Computed values

[DFT-LDA] AgCuF4 [P21/c], (0 0 1) facet, thickness t = 8.0 Å: density of electronic states g(E) within roughly 0.2 eV on either side of the Fermi level = 0.527 states/eV per atom
[DFT (PBEsol)] FeCo3 [C2/c], (0 0 1) facet, thickness t = 4.0 Å: density of electronic states g(E) within roughly 0.2 eV on either side of the Fermi level = 1.307 states/eV per atom, spin polarization ratio near the Fermi energy = -77.24 %, highest spin moment of any atom = 2.684 μB
[DFT (PBEsol)] NiAs-type SnCu [P63/mmc]: density of electronic states g(E) within roughly 0.2 eV on either side of the Fermi level = 0.314 states/eV per atom, average Fermi velocity = 11.32 10⁵ m/s
[DFT (PBEsol)] MoN (molybdenum mononitride) [P63/mmc], (10-10) facet, thickness t = 4.9 Å: density of electronic states g(E) within roughly 0.2 eV on either side of the Fermi level = 0.538 states/eV per atom
[DFT (PBEsol)] In (indium metal), (001) slab, about 12 Å thick, with scandium in place of the outermost indium (remark: doubtful): density of electronic states g(E) within roughly 0.2 eV on either side of the Fermi level = 1.143 states/eV per atom
[r²SCAN+rVV10] bcc elemental chromium: density of electronic states g(E) within roughly 0.2 eV on either side of the Fermi level = 0.609 states/eV per atom, average Fermi velocity = 5.687 10⁵ m/s
[DFT-LDA] CuSnO2 [P4mm]: density of electronic states g(E) within roughly 0.2 eV on either side of the Fermi level = 0.375 states/eV per atom, average Fermi velocity = 3.770 10⁵ m/s
[r2SCAN meta-GGA] C40 niobium disilicide [P6422], (0001) facet, thickness t = 13.1 Å: density of electronic states g(E) within roughly 0.2 eV on either side of the Fermi level = 0.595 states/eV per atom
[r2SCAN meta-GGA] ordered Ba0.8Sr0.2 [I4/m], (1 0 0) facet, thickness t = 16.2 Å: density of electronic states g(E) within roughly 0.2 eV on either side of the Fermi level = 1.193 states/eV per atom
[DFT (PBEsol)] LiAg2, (001) slab, t_film ≈ 14 Å, surface ∥ parent {0001}_hex, Cu replacing the outermost Ag: density of electronic states g(E) within roughly 0.2 eV on either side of the Fermi level = 0.297 states/eV per atom
[DFT (PBEsol)] MoRu2Al [Fm-3m], (1 1 0) facet, thickness t = 8.6 Å: density of electronic states g(E) within roughly 0.2 eV on either side of the Fermi level = 0.700 states/eV per atom
[r2SCAN meta-GGA] Ba3Al2Si2 [Immm], (0 1 0) facet, thickness t = 7.5 Å: density of electronic states g(E) within roughly 0.2 eV on either side of the Fermi level = 0.679 states/eV per atom
[DFT (PBE)] Ta2W [P4/mmm], (1 1 0) facet, thickness t = 6.9 Å: density of electronic states g(E) within roughly 0.2 eV on either side of the Fermi level = 1.174 states/eV per atom
[DFT (PBEsol)] TiNbO4 [Imm2], (1 0 0) facet, thickness t = 3.9 Å (remark: doubtful: the average over energy may be far from the value at the Fermi level itself, and can even change the other way): density of electronic states g(E) within roughly 0.2 eV on either side of the Fermi level = 0.947 states/eV per atom
[DFT (PBEsol)] MoP [P-6m2], (11-20) surface, 8.1 Å film: density of electronic states g(E) within roughly 0.2 eV on either side of the Fermi level = 0.906 states/eV per atom
[DFT (PBEsol)] rock salt columbium carbide, (0 0 1) facet, thickness t = 6.7 Å: density of electronic states g(E) within roughly 0.2 eV on either side of the Fermi level = 0.391 states/eV per atom
[DFT-LDA] MoSi2-type Au2Al [I4/mmm], (110) surface, 7.0 Å film: density of electronic states g(E) within roughly 0.2 eV on either side of the Fermi level = 0.323 states/eV per atom
[WC] WC-type niobium(III) nitride, (11-20) facet, thickness t = 8.8 Å: density of electronic states g(E) within roughly 0.2 eV on either side of the Fermi level = 0.547 states/eV per atom
[DFT (PBEsol)] Cu3Au-type VIr3: density of electronic states g(E) within roughly 0.2 eV on either side of the Fermi level = 0.561 states/eV per atom, average Fermi velocity = 4.640 10⁵ m/s
[DFT (PBE)] CaSn [Cmcm]: density of electronic states g(E) within roughly 0.2 eV on either side of the Fermi level = 0.503 states/eV per atom
[DFT (PBEsol)] Ru2Al3 [I4/mmm], (0 0 1) facet, thickness t = 14.4 Å (remark: doubtful): density of electronic states g(E) within roughly 0.2 eV on either side of the Fermi level = 0.212 states/eV per atom
[r2SCAN meta-GGA] Li2PdAl [F-43m]: density of electronic states g(E) within roughly 0.2 eV on either side of the Fermi level = 0.354 states/eV per atom, average Fermi velocity = 8.872 10⁵ m/s
[DFT (PBE)] FeB-type titanium monosilicide [Pnma], (0 1 0) facet, thickness t = 7.3 Å: density of electronic states g(E) within roughly 0.2 eV on either side of the Fermi level = 0.687 states/eV per atom
[DFT (PBEsol)] beta-LiAl [Fd-3m]: density of electronic states g(E) within roughly 0.2 eV on either side of the Fermi level = 0.179 states/eV per atom, average Fermi velocity = 5.509 10⁵ m/s
[r2SCAN meta-GGA] rock salt vanadium(IV) carbide [Fm-3m], (0 0 1) facet, thickness t = 14.4 Å: density of electronic states g(E) within roughly 0.2 eV on either side of the Fermi level = 0.550 states/eV per atom
[DFT (PBE)] NiAs-type IrSn [P63/mmc], (11-20) facet, thickness t = 4.0 Å (remark: doubtful): density of electronic states g(E) within roughly 0.2 eV on either side of the Fermi level = 0.984 states/eV per atom
[DFT-LDA] Ir5CoAl6 [Cmmm], (0 1 0) facet, thickness t = 12.7 Å: density of electronic states g(E) within roughly 0.2 eV on either side of the Fermi level = 0.336 states/eV per atom, highest spin moment of any atom = 0.000 μB
[PBE+D3(BJ)] Ni3TeP3Cl3 [R3], ultrathin sheet, N = 2 layers: density of electronic states g(E) within roughly 0.2 eV on either side of the Fermi level = 0.611 states/eV per atom
[rSCAN] MgAl2, (0001) film, about 7 Å thick ({111} on the underlying cubic axes), with Tl for the outermost Al: density of electronic states g(E) within roughly 0.2 eV on either side of the Fermi level = 0.396 states/eV per atom
[DFT (PBE)] SrCu2Sb2 [P4/nmm], (100) surface, 9.0 Å film: density of electronic states g(E) within roughly 0.2 eV on either side of the Fermi level = 0.394 states/eV per atom
[DFT-LDA] CdI2-type iron diiodide, ultrathin sheet, N = 3 layers (remark: not the ground state): density of electronic states g(E) within roughly 0.2 eV on either side of the Fermi level = 1.296 states/eV per atom, spin polarization ratio near the Fermi energy = -99.23 %, highest spin moment of any atom = 3.450 μB
[DFT (PBEsol)] B2 AgSc [Pm-3m]: density of electronic states g(E) within roughly 0.2 eV on either side of the Fermi level = 0.843 states/eV per atom, average Fermi velocity = 4.371 10⁵ m/s